| compound | space group | system | theory | density of states within about 0.4 eV of the Fermi energy [states/eV per atom] |
|---|---|---|---|---|
| monoclinic BaPt3 | C2/m | - | HSE | 0.423 |
| La2Pt5Zn5 | Pmmm | Ag substituting for Pt (next to 6 Zn), 1 in 10 | r2SCAN+rVV10 | 0.455 |
| güggenite (MgCu2O3) | - | - | DFT-LDA | 0.363 |
| tetragonal HfZrNi2Ge4 | P4mm | Y_{Zr}, 1 in 4 | HSE12 | 0.348 |
| trigonal Cs3RbK2Bi2 | P3m1 | F_{i}^0, 32-atom cell | GGA-PBEsol | 1.041 |
| NbPdSi | Pnma | Co substituting for Pd, 1 in 8 | HSE12 | 0.339 |
| Sc2HfNbGe2 | P-4m2 | - | MS1 | 0.675 |
| TaGeTe4 | - | 2D sheet | GGA-PBEsol | 0.355 |
| trigonal La3RhAl3Ge2 | P31m | Ge_{Al}^0, 27-atom cell | HSE | 0.318 |
| trigonal CaCu6Sb4 | P3 | V_{Cu}^0 (7-fold site), 33-atom cell | r²SCAN | 0.355 |
| ZrNi3Ge2Si2 | Pm | - | HSE | 0.306 |
| tetragonal Ca2La4As3N2 | I4/mmm | - | HSE12 | 0.183 |
| TaW3Mo2N6 | P3m1 | - | GGA-PBEsol | 0.663 |
| C49 titanium disilicide | Cmcm | V_{Si}^0 (8-fold site), 30-atom cell | HSE | 0.251 |
| triclinic ordered Ta0.5Nb0.5C | P-1 | V_{C}^0 (site 5 of 5), 32-atom cell | HSE | 0.294 |
| orthorhombic Sc3ZrN4 | Cmmm | V_{Zr}^0, 32-atom cell | r2SCAN+D3(BJ) | 0.012 |